DFT results

Formula  Symmetry  Case  Functional  Remark  Result
C in place of one Ta atom 0.6 Å below the N-terminated ε-TaN(10-11) surface  -  C relaxes off the site  r²SCAN+rVV10 on rescaled rev-vdW-DF2 geometries  the same calculation in rev-vdW-DF2 missed its lab check on pure metals; reference state: metastable, as a structure with a displaced host atom lies over 1 eV lower  segregation energy relative to the equivalent site 3.7 Å below the surface (negative if this site is favored) -4.87 eV
Si-terminated IrSi(011) with one Si atom in the surface plane replaced by Mg  -  indices refer to a cell with b < a < c  RPBE on rescaled rev-vdW-DF2 geometries  the same calculation in rev-vdW-DF2 missed its lab check on pure metals; reference state: a whole plane shifted sideways, so it may depend on the slab's size  segregation energy relative to the equivalent site 4.5 Å below the surface (negative if this site is favored) -1.09 eV
cubic rhodium  #225  Rh-site S at the energy barrier top for 1/6[11-2] shear on (111)  RPBE on r²SCAN geometries  not checked against measurements; a lower structure may be missing  ΔE_seg (site adjacent to the fault plane, nearest position, negative = segregation favored) -0.328 eV
C_W defect 3.1 Å beneath the Si-terminated surface of tetragonal WSi₂(112)  -  optimized geometry has C off its nominal site  r²SCAN+rVV10 on rescaled rev-vdW-DF2 geometries  the same calculation in rev-vdW-DF2 missed its lab check on pure metals; a host atom moved far off its site; metastable, as a structure with a displaced host atom lies lower; reference state: metastable, as a structure with a displaced host atom lies lower  segregation energy relative to the equivalent site 5.1 Å below the surface (negative if this site is favored) -1.01 eV